DFT results

Calculations on Hf6PtSe2 (P-62m, no. 189) with r²SCAN yield an E_form of -0.75 eV per atom. With HSE, we obtain for RuRhZnSn (F-43m) (remark: doubtful: it includes the strain energy of another functional's geometry) an E_form of -0.49 eV per atom. Calculations on Ga4AlAs3Sb2 (R3m, no. 160) with PET-OMat-S (machine-learned potential) yield an E_form of -0.23 eV per atom. Calculations on cubic BaRuO3 with optB88-vdW (remark: doubtful: it includes the strain energy of another functional's geometry) yield an E_form of -2.16 eV per atom. Calculations on CaIrGa3 (I4mm, no. 107) with HSE (remark: doubtful: it includes the strain energy of another functional's geometry) yield an E_form of -0.54 eV per atom. Calculations on HfTa2SiGe (Pmc21) with SCAN+rVV10 yield an E_form of -0.57 eV per atom. With r²SCAN+D3(BJ), we obtain for Sb2O3 (Pccn, no. 56) (remark: doubtful: it includes the strain energy of another functional's geometry) an E_form of -1.49 eV per atom. Experimentally, it has a formation enthalpy of -709 kJ/mol, or -1.47 eV/atom (α, orthorhombic). With r²SCAN+D3(BJ), we obtain for Sn2S2SeTe (Pm, no. 6) an E_form of -0.38 eV per atom. Calculations on Sr3CoC3N3 (P63/m, no. 176) with GGA-PBEsol yield an E_form of -0.67 eV per atom. Calculations on CaZnIn4 (Cmcm, no. 63) with HSE (remark: doubtful: it includes the strain energy of another functional's geometry) yield an E_form of -0.22 eV per atom. With rVV10, we obtain for PbSn4STe4 (I4/mmm) (remark: doubtful: it includes the strain energy of another functional's geometry) an E_form of -0.35 eV per atom. With r²SCAN, we obtain for CaIr2Zn4 (I4/mmm, no. 139) an E_form of -0.33 eV per atom. With vdW-DF2, we obtain for KZrF5 (Immm) (remark: doubtful: it includes the strain energy of another functional's geometry) an E_form of -3.78 eV per atom. With BEEF-vdW, we obtain for Mn3CoIr2Si6 (C2/m, no. 12) an E_form of -0.41 eV per atom. Calculations on BaPd2Ga (Pmmn, no. 59) with SevenNet-l3i5 (machine-learned potential) yield an E_form of -0.68 eV per atom. Calculations on CoTi2Ge2 (P4/mbm, no. 127) with SOGGA (remark: doubtful: it includes the strain energy of another functional's geometry) yield an E_form of -0.65 eV per atom. Calculations on PtCuZn3 (C2/c, no. 15) with HSE (remark: doubtful: it includes the strain energy of another functional's geometry) yield an E_form of -0.37 eV per atom. Calculations on ScTaN2 (P63/mmc, no. 194) with MACE-MPA-0 (machine-learned potential) yield an E_form of -1.71 eV per atom. Calculations on BaIrGeO6 (P312) with r²SCAN (remark: not the ground state) yield an E_form of -1.70 eV per atom. Calculations on YCo4Sn2Ge4 (I-42m, no. 121) with PET-OMat-S (machine-learned potential) yield an E_form of -0.33 eV per atom. Calculations on Pd4Te (P-421c) with PET-OMat-S (machine-learned potential) yield an E_form of -0.19 eV per atom. Calculations on Zr3SnN (Cmcm) with GGA-PBEsol yield an E_form of -1.16 eV per atom. With GGA-PBEsol, we obtain for MgBeSi2P4 (I-4, no. 82) an E_form of -0.35 eV per atom. Calculations on Ga2AlB2P5 (Cm, no. 8) with GGA-PBEsol yield an E_form of -0.30 eV per atom.